Calculated properties

An O atom (neighbours In at 2.11 Å (which has 5 O), In at 2.13 Å (6 O), In at 2.30 Å (5 O), In at 2.38 Å (6 O); 1.7 Å from the defect) at an O vacancy (charge +2; the missing O was bonded to 3 In; nearest metals In at 2.0 Å, In at 2.3 Å, In at 2.7 Å, In at 3.2 Å and In at 3.3 Å) in a-InZnO (In:Zn = 5:1) (broadened by 1 eV, energy scale aligned to the experimental peak of ZnO) was studied in r²SCAN with half a core hole (remark: such values missed their lab check; a learned potential made the glass), where its oxygen K-edge XAS onset (0.25 Mb cross-section threshold) equals 531.22 eV, its intensity-weighted mean energy of the O K-edge absorption (528–548 eV) equals 538.06 eV, its X-ray absorption peak energy E$_{p}$ (O K edge, 1st of 3 peaks) equals 533.1 eV, its energy of the 2nd of 3 maxima in the oxygen K-edge X-ray absorption spectrum equals 537.4 eV and its O K-edge XANES peak position (peak 3 of 3) equals 540.2 eV.
An O atom (neighbours Ga at 1.89 Å (which has 4 O), Ga at 1.92 Å (4 O), In at 2.25 Å (5 O), In at 2.53 Å (5 O); 2.51 Å from the defect) at an O vacancy (charge +2; the missing O was bonded to 1 In and 3 Ga; nearest metals In at 2.0 Å, Ga at 2.2 Å, Ga at 2.4 Å, Ga at 2.8 Å and Ga at 3.3 Å) in amorphous In-Ga oxide (In:Ga = 1:5) (1 eV broadening, energy scale calibrated to ZnO's measured peak) was studied in r²SCAN with half a core hole (remark: such values missed their lab check; a learned potential made the glass; includes a lasting rearrangement of the glass), where its oxygen K-edge XAS onset (0.25 Mb cross-section threshold) equals 532.22 eV, its intensity-weighted mean energy of the O K-edge absorption (528–548 eV) equals 538.73 eV, its X-ray absorption peak energy E$_{p}$ (O K edge, 1st of 4 peaks) equals 533.9 eV, its energy of the 2nd of 4 maxima in the oxygen K-edge X-ray absorption spectrum equals 537.1 eV, its O K-edge XANES peak position (peak 3 of 4) equals 539.9 eV and its position of the 4th of 4 absorption peaks at the O K edge equals 542.4 eV.
Within LAK with a full core hole on r²SCAN geometries, the O atom (of those within 4 Å) whose 1s level changes most at an O vacancy (charge +2) in amorphous In-Ga-Zn-O (In:Ga:Zn = 2:3:1) (remark: such values missed their lab check; a learned potential made the glass; some sites include a lasting rearrangement of the glass) is found to have a mean O K-edge absorption onset over 36 sites (cross-section threshold 0.25 Mb, 1 eV broadening, calibrated to the measured ZnO peak) of 531.92 eV, a lowest O K-edge XAS onset energy among 36 sites (at a cross section of 0.25 Mb, broadened by 1 eV, aligned to the experimental ZnO peak) of 530.18 eV, a photon energy at which the O K-edge absorption cross-section rises to 0.25 Mb (highest of 36 sites, 1 eV broadening, calibrated on the experimental ZnO peak) of 532.88 eV, a variability (1 SD) of the O K-edge absorption threshold across 36 sites of 0.56 eV, an onset energy of oxygen K-shell absorption (0.25 Mb crossing, 1 eV spectral broadening, calibrated with the measured ZnO peak, average of the 8 atoms with bonds to 2 In and 1 Ga) of 531.59 eV and an O K-edge XAS onset energy averaged over the 5 sites coordinated by 2 In, 1 Ga and 1 Zn (at a cross section of 0.25 Mb, broadened by 1 eV, aligned to the experimental ZnO peak) of 531.78 eV.
An O atom (neighbours In at 2.08 Å (which has 4 O), In at 2.09 Å (5 O), In at 2.13 Å (3 O); 2.43 Å from the defect) at an O vacancy (charge 0; the missing O was bonded to 2 In and 1 Ga; nearest metals In at 1.5 Å, Ga at 1.7 Å, Zn at 2.5 Å, In at 2.7 Å and Ga at 3.0 Å) in low-density amorphous structure of InGaZnO$_{4}$ at 4.75 grams per cubic centimetre (broadened by 1 eV, energy scale aligned to the experimental peak of ZnO) was studied in LAK with a full core hole on r²SCAN geometries (remark: such values missed their lab check; a learned potential made the glass; includes a lasting rearrangement of the glass), where its oxygen K-edge XAS onset (0.25 Mb cross-section threshold) equals 531.31 eV, its intensity-weighted mean energy of the O K-edge absorption (528–548 eV) equals 538.08 eV, its X-ray absorption peak energy E$_{p}$ (O K edge, 1st of 4 peaks) equals 532.7 eV, its energy of the 2nd of 4 maxima in the oxygen K-edge X-ray absorption spectrum equals 537.0 eV, its O K-edge XANES peak position (peak 3 of 4) equals 538.9 eV and its position of the 4th of 4 absorption peaks at the O K edge equals 545.1 eV.
A random O atom in amorphous In-Ga-Zn oxide (In:Ga:Zn = 2:1:1) (defect-free) was studied in r²SCAN with half a core hole (remark: such values missed their lab check; a learned potential made the glass), where its mean O K-edge absorption onset over 64 sites (cross-section threshold 0.25 Mb, 1 eV broadening, calibrated to the measured ZnO peak) equals 531.78 eV, its lowest O K-edge XAS onset energy among 64 sites (at a cross section of 0.25 Mb, broadened by 1 eV, aligned to the experimental ZnO peak) equals 530.72 eV, its photon energy at which the O K-edge absorption cross-section rises to 0.25 Mb (highest of 64 sites, 1 eV broadening, calibrated on the experimental ZnO peak) equals 533.10 eV, its variability (1 SD) of the O K-edge absorption threshold across 64 sites equals 0.48 eV, its onset energy of oxygen K-shell absorption (0.25 Mb crossing, 1 eV spectral broadening, calibrated with the measured ZnO peak, average of the 7 atoms with bonds to 2 In and 1 Ga) equals 531.80 eV and its O K-edge XAS onset energy averaged over the 8 sites coordinated by 2 In, 1 Ga and 1 Zn (at a cross section of 0.25 Mb, broadened by 1 eV, aligned to the experimental ZnO peak) equals 531.89 eV.
The O atom (of those within 4 Å) whose 1s level changes most at an O vacancy (charge +2) in a-GaZnO (Ga:Zn = 1:5) was studied in r²SCAN with a full core hole (remark: such values missed their lab check; a learned potential made the glass; some sites include a lasting rearrangement of the glass), where its mean O K-edge absorption onset over 29 sites (cross-section threshold 0.25 Mb, 1 eV broadening, calibrated to the measured ZnO peak) equals 531.90 eV, its lowest O K-edge XAS onset energy among 29 sites (at a cross section of 0.25 Mb, broadened by 1 eV, aligned to the experimental ZnO peak) equals 530.92 eV, its photon energy at which the O K-edge absorption cross-section rises to 0.25 Mb (highest of 29 sites, 1 eV broadening, calibrated on the experimental ZnO peak) equals 532.67 eV, its variability (1 SD) of the O K-edge absorption threshold across 29 sites equals 0.43 eV, its onset energy of oxygen K-shell absorption (0.25 Mb crossing, 1 eV spectral broadening, calibrated with the measured ZnO peak, average of the 5 atoms with bonds to 1 Ga and 2 Zn) equals 531.64 eV and its onset energy of oxygen K-shell absorption (0.25 Mb crossing, 1 eV spectral broadening, calibrated with the measured ZnO peak, average of the 12 atoms with bonds to 1 Ga and 3 Zn) equals 532.08 eV.
Within r²SCAN with a full core hole, an O atom (neighbours In at 2.08 Å (which has 5 O), In at 2.12 Å (3 O), In at 2.15 Å (6 O); 2.79 Å from the defect) at an O vacancy (charge 0; the missing O was bonded to 3 In; nearest metals In at 1.8 Å, In at 2.0 Å, In at 2.6 Å, In at 3.5 Å and In at 3.8 Å) in amorphous In2O3 (1 eV broadening, energy scale calibrated to ZnO's measured peak) (remark: such values missed their lab check; a learned potential made the glass; the structure isn't a minimum in HSE06) is found to have an oxygen K-edge XAS onset (0.25 Mb cross-section threshold) of 530.87 eV, an intensity-weighted mean energy of the O K-edge absorption (528–548 eV) of 538.01 eV, a X-ray absorption peak energy E$_{p}$ (O K edge, 1st of 2 peaks) of 532.9 eV and an energy of the 2nd of 2 maxima in the oxygen K-edge X-ray absorption spectrum of 537.1 eV.
An O atom (neighbours Ga at 1.97 Å (which has 5 O), Zn at 1.97 Å (4 O), Zn at 1.99 Å (4 O), Zn at 2.08 Å (5 O)) in a-GaZnO (Ga:Zn = 1:2) (quenched structure 3, no defects, broadening of 1 eV, energy axis shifted so the ZnO peak matches experiment) was studied in r²SCAN with half a core hole (remark: such values missed their lab check; a learned potential made the glass), where its oxygen K-edge XAS onset (0.25 Mb cross-section threshold) equals 532.26 eV, its intensity-weighted mean energy of the O K-edge absorption (528–548 eV) equals 538.92 eV, its X-ray absorption peak energy E$_{p}$ (O K edge, 1st of 4 peaks) equals 535.2 eV, its energy of the 2nd of 4 maxima in the oxygen K-edge X-ray absorption spectrum equals 537.1 eV, its O K-edge XANES peak position (peak 3 of 4) equals 541.8 eV and its position of the 4th of 4 absorption peaks at the O K edge equals 544.1 eV.